1. Ta2Fe2MoNi (space group C2/m, no. 12): PET-OMat-S (machine-learned potential) transverse wave speed c_T in a polycrystalline solid 2.609 km s⁻¹, Debye temperature from elastic constants 361.4 K